Formula, Space group, Case, Functional, Calculated minimum direct band gap [eV]
C4H5BrN2O, P-1, biaxially strained by -3% in the (001) plane, r²SCANh, 4.941
Al1 B1 N2, P3m1, -, r2SCAN, 5.638